First-principles data

Calculations on MgRhIrIn (F-43m) with r2SCAN meta-GGA yield an unscreened Drude plasma energy of 6.04 eV, a lowest plasmon excitation energy of 14.97 eV, a plasmonic quality factor −ε1/ε2 at 633 nm of 0.23, a total solar absorptance of an opaque surface of 40 %, a visible light transmittance of a 10 nm film of 30 % and an interband ε2 averaged over 800–2500 nm of 17.
Calculations on Rh7Sr3B2 (R-3m, #166) with r2SCAN meta-GGA yield an unscreened Drude plasma energy of 3.67 eV, a lowest bare plasma energy over all polarisations of 3.06 eV, a lowest plasmon excitation energy of 9.98 eV, a plasmonic quality factor −ε1/ε2 at 633 nm of 0.58, a total solar absorptance of an opaque surface of 35 % and a visible light transmittance of a 10 nm film of 34 %.
With r2SCAN meta-GGA, we obtain for Cu4PdY (P-6m2, #187) an unscreened Drude plasma energy of 5.17 eV, a lowest bare plasma energy over all polarisations of 4.29 eV, a plasmonic quality factor −ε1/ε2 at 633 nm of 0.64, a total solar absorptance of an opaque surface of 31 %, a visible light transmittance of a 10 nm film of 35 % and a spectral width of the hyperbolic regime of 0.00 eV.
With r2SCAN meta-GGA, we obtain for CuZrMg (I4mm, #107) an unscreened Drude plasma energy of 5.04 eV, a lowest bare plasma energy over all polarisations of 4.40 eV, a lowest plasmon excitation energy of 13.61 eV, a total solar absorptance of an opaque surface of 43 %, a visible light transmittance of a 10 nm film of 33 % and a spectral width of the hyperbolic regime of 0.00 eV.
With r2SCAN meta-GGA, we obtain for Al3SrGe3 (R-3, #148) an unscreened Drude plasma energy of 2.79 eV, a lowest bare plasma energy over all polarisations of 2.00 eV, a lowest plasmon excitation energy of 13.80 eV, a total solar absorptance of an opaque surface of 62 %, a visible light transmittance of a 10 nm film of 45 % and a spectral width of the hyperbolic regime of 0.00 eV.
With r2SCAN meta-GGA, we obtain for GaPt2Ge (Pmmn, #59) an unscreened Drude plasma energy of 7.33 eV, a lowest bare plasma energy over all polarisations of 5.89 eV, a lowest plasmon excitation energy of 17.79 eV, a plasmonic quality factor −ε1/ε2 at 633 nm of 0.68, a total solar absorptance of an opaque surface of 33 % and a visible light transmittance of a 10 nm film of 37 %.
Calculations on SnInLaCa (Pmmm, #47) with r2SCAN meta-GGA yield an unscreened Drude plasma energy of 3.70 eV, a lowest bare plasma energy over all polarisations of 3.51 eV, a lowest plasmon excitation energy of 11.90 eV, a plasmonic quality factor −ε1/ε2 at 633 nm of 0.18, a total solar absorptance of an opaque surface of 42 % and a visible light transmittance of a 10 nm film of 28 %.
Calculations on NiErSi2 (Cmcm, #63) with r2SCAN meta-GGA yield an unscreened Drude plasma energy of 4.88 eV, a lowest bare plasma energy over all polarisations of 3.96 eV, a lowest plasmon excitation energy of 17.42 eV, a total solar absorptance of an opaque surface of 46 %, a visible light transmittance of a 10 nm film of 26 % and a spectral width of the hyperbolic regime of 0.00 eV.
With r2SCAN meta-GGA, we obtain for ThPd2Ge2 (I4/mmm) an unscreened Drude plasma energy of 5.02 eV, a lowest bare plasma energy over all polarisations of 4.35 eV, a lowest plasmon excitation energy of 15.17 eV, a total solar absorptance of an opaque surface of 47 %, a visible light transmittance of a 10 nm film of 29 % and a spectral width of the hyperbolic regime of 0.00 eV.
Calculations on Zn3Ni20P6 (Fm-3m, #225) with r2SCAN meta-GGA yield an unscreened Drude plasma energy of 1.59 eV, a lowest plasmon excitation energy of 20.23 eV, a plasmonic quality factor −ε1/ε2 at 633 nm of 0.26, a total solar absorptance of an opaque surface of 42 %, a visible light transmittance of a 10 nm film of 29 % and an interband ε2 averaged over 800–2500 nm of 47.
With r2SCAN meta-GGA, we obtain for Y4GeAsS2 (P2/m) an unscreened Drude plasma energy of 3.88 eV, a lowest plasmon excitation energy of 16.49 eV, a total solar absorptance of an opaque surface of 63 %, a visible light transmittance of a 10 nm film of 49 %, a spectral width of the hyperbolic regime of 0.00 eV and an interband ε2 averaged over 800–2500 nm of 2.9.
Calculations on Au3Ca (P63/mmc, #194) with r2SCAN meta-GGA yield an unscreened Drude plasma energy of 6.04 eV, a lowest bare plasma energy over all polarisations of 5.98 eV, a plasmonic quality factor −ε1/ε2 at 633 nm of 1.4, a total solar absorptance of an opaque surface of 26 %, a visible light transmittance of a 10 nm film of 43 % and a spectral width of the hyperbolic regime of 0.00 eV.